Crystal, Space group, Functional, Bulk modulus [GPa]
ordered ZnSe₀.₅S₀.₂₅Te₀.₂₅, No. 8, Stillinger-Weber (force field), 80